compound	system	functional	remark	shortest Mn-Cu distance from the solute [Å]	shortest Mn-Mo distance from the solute [Å]	atoms-in-molecules (AIM) charge of the Mn solute atom [e]	Hirshfeld magnetic moment on the Mn solute atom [Bohr magnetons]	site volume of the Mn solute from Voronoi tessellation [Å³]
Mn at the coincidence interface of Cu(111) with Mo(110)	most stable site, one solute atom per 1.11 nm², matched at 10:8 surface cells, rotated by 5.3°, Mo strained by 0.3% and -1.7%	DFT (r2SCAN)	an idealized interface, with no sites tried inside the Mo	2.52	2.68	0.56	3.70	13.0